Ti-V-Tc compound TiVTc₂ [Fm3̄m], (221) facet; DFT (r2SCAN); surface energy γ 3.15 J/m^2
orthorhombic Sm(CO₃)(OH) [P2₁2₁2₁]; hybrid DFT (HSE06) (remark: 4f levels left out); theoretical VBM–CBM gap 7.38 eV
minrecordite (CaZn(CO₃)₂); BSE on r2SCAN; C K-edge XLD 26.10 Mb; redshift of the first carbon K-edge peak from the conduction band onset by the Bethe-Salpeter equation 5.1 eV
zinc orthoarsenate [P2₁/c]; hybrid DFT (HSE06); magnetization M 0.00 μB/atom
silver aluminium telluride [I4̄2d], temperature: 300; DFT (r2SCAN); maximum directional lattice thermal conductivity at room temperature from the Boltzmann transport equation with r2SCAN 1.66 W/(m K); mean κ_lat at room temperature with no phonon–isotope scattering (r2SCAN phonon BTE) 1.64 W/(m K); four-phonon contribution to the total scattering rate of heat-carrying phonons at room temperature (BTE, r2SCAN) 24.0 %; cutoff MFP giving half of the total lattice thermal conductivity at room temperature by the BTE with the r2SCAN meta-GGA 67.3 nm; r2SCAN phonon thermal conductivity in the a direction at room temperature from Boltzmann transport theory 1.66 W/(m K); component of the lattice thermal conductivity tensor along b at room temperature (DFT-r2SCAN, BTE) 1.66 W/(m K)
Ag₂Cu₂TiS₄ (silver copper titanium sulfide) [I4̄2m], no spin; r2SCAN+rVV10; D_calc 4.91 g cm⁻³; E_coh 4.19 eV/atom
Pt₅Ge (platinum germanide) [C2/m], (023) facet; DFT (r2SCAN); electron work function 5.44 eV
PtSeS [P3m1]; r2SCAN+rVV10; maximum directional lattice thermal conductivity at room temperature from the Boltzmann transport equation with r2SCAN 81.92 W/(m K)
C1 N1 Zr4 [I4₁md]; DFT (r2SCAN); transport spin polarisation P_t (negative for minority spin) 0.00 %; minimum plasma frequency over all directions 3.23 eV; highest Drude plasma frequency along any direction 3.48 eV; product of bulk resistivity and electron mean free path 16.5 10⁻¹⁶ Ω m²; resistivity times electron mean free path along the axis where the product is smallest 14.8 10⁻¹⁶ Ω m²; resistivity × electron MFP, worst axis 17.5 10⁻¹⁶ Ω m²
thortveitite-type indium germanate; r2SCANh (remark: without LO-TO splitting); top zone-centre optical mode 1040 cm^-1
La-Ni-In compound LaNiIn₄ [Cmcm]; DFT (r2SCAN); magnetization M 0.00 μB/atom
SrBiO₃ (strontium bismuth oxide) [P2₁/c]; Boltzmann equation in the hybrid HSE06; coherence fraction κ_C/κ_L at room temperature (HSE06, BTE) 33.85 %; highest-to-lowest directional ratio of lattice thermal conductivity κ_l at room temperature obtained by solving the BTE with HSE06 1.06; κ_L along the lowest-κ direction at room temperature (HSE06, BTE) 1.73 W/(m K); mode-averaged relative phonon linewidth ⟨Γ/ω⟩ (HSE06 + BTE, 300 K) 6.08 %; HSE06-BTE ⟨κ_l⟩ at room temperature 1.78 W/(m K); average lattice thermal conductivity at room temperature for a grain size of 20 nm (HSE06) 1.32 W/(m K)